low-density non-crystalline InGaZnO₄ (mass density 5.53 g/cm³), 96 O atoms, defect-free, quenched sample 4 / r²SCAN (remark: such values missed their lab check; a learned potential made the glass) / average absolute nuclear quadrupole coupling constant C_Q of ¹⁷O across all sites: 4.01 MHz / mean absolute ¹⁷O quadrupolar coupling constant C_Q over the 60 sites coordinated by 3 metal atoms: 4.80 MHz / mean absolute ¹⁷O quadrupolar coupling constant C_Q over the 33 sites coordinated by 4 metal atoms: 2.63 MHz
dried amorphous SiO₂ substrate with exposed, strained silicon sites and 1.4 × 10¹⁴ free OH groups per cm², O atom (bonded to C, and to Si of the surface) of intact adsorbed CF3COOH, coverage 0.69 per nm² / PBEsol ΔSCF on r²SCAN+rVV10 geometries (remark: not checked against measurements; one small patch, and a learned potential made the glass; the surface is metastable, as it has a lower form; at best metastable, as a reacted form is lower) / O 1s core-level shift with respect to C-bound O in gaseous CF₃COOH: 0.95 eV
reaction Mo(CH2CHCH2)Cp(CO)2* → Mo(CH2CHCH2)(CO)2* + (Cp)* on Mo(110) precovered with 4.6 NH per nm², 1.75 nm² cell / r²SCAN+rVV10//rev-vdW-DF2 (remark: the same calculation in rev-vdW-DF2 missed its lab check on clean surfaces' barriers; a lower path may have been missed; only an estimate, as no saddle converged; DFT didn't follow the whole path) / reaction barrier measured from the adsorbed reactant: 2.30 eV / apparent activation barrier, referenced to the gas-phase reactant: -2.96 eV
baddeleyite-type HfO₂, point defect Wᵢ, charge +1, spin 1/2, about C1 symmetry, nucleus: Hf with 7 O at 2.04 to 2.26 Å, 4.94 Å from the atom with the most spin / HSE / spin density integrated over the atom's Voronoi cell: 0.007 electrons / site-projected net spin of p character (PAW sphere): 0.001 electrons / d-orbital spin population in the atom's PAW sphere: 0.006 electrons